DFT results

gaseous InCl3(OMe2), name: trichloro(dimethyl ether)indium / PBE0-D3(BJ)//ωB97X-D3(BJ) (remark: not checked against measurements) / IP_vert: 10.63 eV / adiabatic ionization potential: 9.93 eV / vertical electron affinity EA_v: 0.29 eV / adiabatic electron affinity: 1.58 eV / first VDE of the corresponding monoanion: 2.71 eV
gaseous Si(vinyl)F, name: fluoro(vinyl)silicon / r2SCAN-D4//ωB97X-D3(BJ) (remark: not checked against measurements) / IP_vert: 8.80 eV / adiabatic ionization potential: 8.45 eV / vertical electron affinity EA_v: 0.73 eV / adiabatic electron affinity: 1.02 eV / first VDE of the corresponding monoanion: 1.13 eV
gaseous SiMe2(NH2)2, name: diaminodimethylsilane / PBE0-D3(BJ)//ωB97X-D3(BJ) (remark: not checked against measurements) / IP_vert: 8.81 eV / adiabatic ionization potential: 8.21 eV
gaseous GeEt3, name: triethylgermanium / PBE0-D3(BJ)//ωB97X-D3(BJ) (remark: not checked against measurements) / IP_vert: 6.99 eV / adiabatic ionization potential: 6.02 eV / vertical electron affinity EA_v: 0.50 eV / adiabatic electron affinity: 1.19 eV / first VDE of the corresponding monoanion: 1.69 eV
gaseous SOF4, name: thionyl tetrafluoride / ωB97M-V//ωB97X-D3(BJ) (remark: not checked against measurements) / IP_vert: 13.27 eV / adiabatic ionization potential: 12.16 eV / first VDE of the corresponding monoanion: 4.49 eV
gaseous MoO3, name: molybdenum trioxide / ωB97M-V//ωB97X-D3(BJ) (remark: not checked against measurements) / IP_vert: 11.51 eV / vertical electron affinity EA_v: 3.01 eV / adiabatic electron affinity: 3.24 eV / first VDE of the corresponding monoanion: 3.43 eV
gaseous IrMe(CO)2, name: dicarbonyl(methyl)iridium / ωB97M-V//ωB97X-D3(BJ) (remark: not checked against measurements) / IP_vert: 8.61 eV / adiabatic ionization potential: 7.89 eV / vertical electron affinity EA_v: 1.25 eV / adiabatic electron affinity: 1.57 eV / first VDE of the corresponding monoanion: 1.93 eV
gaseous RhCp(CO)(CNMe), name: carbonyl(cyclopentadienyl)(methyl isocyanide)rhodium / B2GP-PLYP-D3(BJ)//ωB97X-D3(BJ) (remark: not checked against measurements) / IP_vert: 6.81 eV / adiabatic ionization potential: 6.69 eV / adiabatic electron affinity: 0.12 eV / first VDE of the corresponding monoanion: 1.17 eV
gaseous ZnEt(NHtBu), name: (tert-butylamido)(ethyl)zinc / PBE0-D3(BJ)//ωB97X-D3(BJ) (remark: not checked against measurements) / IP_vert: 7.63 eV / adiabatic ionization potential: 7.42 eV
gaseous BMe(OtBu), name: (tert-butoxo)(methyl)boron / ωB97M-V//ωB97X-D3(BJ) (remark: not checked against measurements) / IP_vert: 6.82 eV / adiabatic ionization potential: 5.11 eV / adiabatic electron affinity: 0.15 eV / first VDE of the corresponding monoanion: 0.44 eV
gaseous ZrH2F, name: fluorodihydridozirconium / ωB97M-V//ωB97X-D3(BJ) (remark: not checked against measurements) / IP_vert: 7.81 eV / adiabatic ionization potential: 7.51 eV / vertical electron affinity EA_v: 0.57 eV
gaseous ZnHMe, name: hydrido(methyl)zinc / CCSD(T)//ωB97X-D3(BJ) (remark: not checked against measurements) / IP_vert: 10.04 eV / adiabatic ionization potential: 9.51 eV
gaseous CuCp(NMe3), name: (cyclopentadienyl)(trimethylamine)copper / B2GP-PLYP-D3(BJ)//ωB97X-D3(BJ) (remark: not checked against measurements; the double hybrid and the other functionals disagree) / IP_vert: 7.60 eV
gaseous GeCl(NH2), name: amidochlorogermanium / r2SCAN-D4//ωB97X-D3(BJ) (remark: not checked against measurements) / IP_vert: 9.80 eV / adiabatic ionization potential: 9.38 eV / vertical electron affinity EA_v: 0.17 eV / adiabatic electron affinity: 0.60 eV / first VDE of the corresponding monoanion: 1.41 eV
gaseous InF, name: indium monofluoride / ωB97M-V//ωB97X-D3(BJ) (remark: not checked against measurements) / IP_vert: 10.06 eV / adiabatic ionization potential: 10.00 eV / vertical electron affinity EA_v: 0.14 eV / adiabatic electron affinity: 0.19 eV / first VDE of the corresponding monoanion: 0.22 eV
gaseous Hdmamp, name: 1-dimethylamino-2-methyl-2-propanol / r2SCAN-D4//ωB97X-D3(BJ) (remark: this method's mean absolute error is over its lab check's limit) / IP_vert: 8.11 eV